Calculated properties

CrS$_2$ (chromium disulfide) (I$\bar{4}$2d) was studied in rev-vdW-DF2, where its density of states within about 0.2 eV of the Fermi level equals 0.473 states/eV per atom, its spin polarisation near the Fermi level equals 78.30 %, its largest spin moment on one atom equals 2.044 μB and its energy relative to the octahedral (1T) structure equals 241.7 meV/atom.

Within DFT (PBEsol), RuMnAs (P$\bar{6}$2m) ((0001) plane strained biaxially by +3%, remaining dimensions unchanged) is found to have a density of states within about 0.2 eV of the Fermi level of 0.461 states/eV per atom, a spin polarisation near the Fermi level of -55.21 %, a largest spin moment on one atom of 3.547 μB, an energy relative to the unstrained cell of 31.41 meV/atom and a mean in-plane stress, positive in tension of 11.30 GPa.

Within SCAN, HfMgB$_4$ (Pmmm) is found to have a density of states within about 0.2 eV of the Fermi level of 0.204 states/eV per atom.

FeNbTe4 (P2/m) (at 3 GPa) was studied in DFT-LDA, where its density of states within about 0.2 eV of the Fermi level equals 0.666 states/eV per atom, its spin polarisation near the Fermi level equals -15.75 % and its largest spin moment on one atom equals 0.899 μB.

Within DFT (PBEsol), Fe2PtPdNi4 (Amm2) (-1.5% uniaxial strain along [001], other dimensions held) is found to have a density of states within about 0.2 eV of the Fermi level of 0.834 states/eV per atom, a spin polarisation near the Fermi level of -61.64 %, a largest spin moment on one atom of 2.935 μB, an energy relative to the unstrained cell of 2.700 meV/atom and a uniaxial stress, positive in tension of -4.714 GPa.

ordered Pt$_2$Si$_{0.5}$Ge$_{0.5}$ (P$\bar{6}$m2) was studied in rVV10, where its density of states within about 0.2 eV of the Fermi level equals 0.448 states/eV per atom.

Within DFT (PBEsol), Al$_3$Cu$_3$Co (R3m) ((0001) biaxial strain, ε = -1.2%) is found to have a density of states within about 0.2 eV of the Fermi level of 0.500 states/eV per atom, a spin polarisation near the Fermi level of -8.55 %, a largest spin moment on one atom of 0.517 μB, an energy relative to the unstrained cell of 3.309 meV/atom and a mean in-plane stress, positive in tension of -3.438 GPa.

Within vdW-DF2, Zr$_2$CN (R$\bar{3}$m) is found to have a density of states within about 0.2 eV of the Fermi level of 0.285 states/eV per atom and a mean Fermi velocity of 7.424 10⁵ m/s.

Co$_3$RuSi$_4$ (R3) ((10$\bar{1}$0) biaxial strain, ε = +4.5%) was studied in DFT (PBEsol), where its density of states within about 0.2 eV of the Fermi level equals 0.565 states/eV per atom, its spin polarisation near the Fermi level equals -35.37 %, its largest spin moment on one atom equals 0.297 μB and its mean in-plane stress, positive in tension equals 15.63 GPa.

Within DFT-LDA, YAgGe (P-62m) (remark: doubtful: the k-mesh, or the interpolation on it, may be too coarse) is found to have a density of states within about 0.2 eV of the Fermi level of 0.143 states/eV per atom.

Nb$_2$C (niobium subcarbide) (P$\bar{3}$m1) (under 12 GPa pressure) was studied in DFT (PBEsol), where its density of states within about 0.2 eV of the Fermi level equals 0.490 states/eV per atom and its mean Fermi velocity equals 3.133 10⁵ m/s.

Al$_3$AsSe$_3$ (R3m) was studied in DFT (r2SCAN), where its density of states within about 0.2 eV of the Fermi level equals 0.509 states/eV per atom.

CdB$_2$CSn (Ima2) (under 9 GPa pressure) was studied in TPSS, where its density of states within about 0.2 eV of the Fermi level equals 0.316 states/eV per atom.

orthorhombic C2 N2 Nb1 Ta1 W2 (Pmm2) (+3% biaxial strain parallel to (001)) was studied in DFT (PBEsol), where its density of states within about 0.2 eV of the Fermi level equals 0.093 states/eV per atom, its energy relative to the unstrained cell equals 46.38 meV/atom and its mean in-plane stress, positive in tension equals 22.83 GPa.

ordered W$_{0.5}$Mo$_{0.5}$N (P3m1) (uniaxial strain ∥ [11$\bar{2}$0]: +3.6%, transverse dimensions constant) was studied in DFT (PBE), where its density of states within about 0.2 eV of the Fermi level equals 0.379 states/eV per atom, its energy relative to the unstrained cell equals 23.89 meV/atom and its uniaxial stress, positive in tension equals 19.52 GPa.

WAs (I41md) was studied in DFT (r2SCAN), where its density of states within about 0.2 eV of the Fermi level equals 0.589 states/eV per atom and its mean Fermi velocity equals 4.296 10⁵ m/s.

Within DFT (r2SCAN), NiLaBN (P4/nmm) ((100) biaxial strain, ε = -1.5%) is found to have a density of states within about 0.2 eV of the Fermi level of 0.422 states/eV per atom.

Within DFT-LDA, NbCrSe$_4$ (P$\bar{6}$m2) (remark: doubtful) is found to have a density of states within about 0.2 eV of the Fermi level of 0.492 states/eV per atom.

BiRuTi (P$\bar{6}$2m) (under 2 GPa pressure) was studied in DFT (PBE), where its density of states within about 0.2 eV of the Fermi level equals 0.877 states/eV per atom.

Mg2GeHgO4 (R3m) was studied in PBE+D3(BJ), where its density of states within about 0.2 eV of the Fermi level equals 0.251 states/eV per atom.

Within vdW-DF-C09, YHf2Zr (P-6m2) (at 1.5 GPa) is found to have a density of states within about 0.2 eV of the Fermi level of 0.897 states/eV per atom and a mean Fermi velocity of 2.724 10⁵ m/s.

CoPtGeSi (Pmc2$_1$) (-4.5% uniaxial deformation along [100]) was studied in r2SCAN+rVV10, where its density of states within about 0.2 eV of the Fermi level equals 0.281 states/eV per atom.

TlAu$_2$Y (Fm$\bar{3}$m) was studied in DFT (PBEsol), where its density of states within about 0.2 eV of the Fermi level equals 0.423 states/eV per atom and its mean Fermi velocity equals 8.778 10⁵ m/s.

SnCu$_3$ (P6$_3$/mmc) (+1.5% uniaxial deformation along [1$\bar{1}$00]) was studied in DFT (r2SCAN) (remark: doubtful), where its density of states within about 0.2 eV of the Fermi level equals 0.276 states/eV per atom.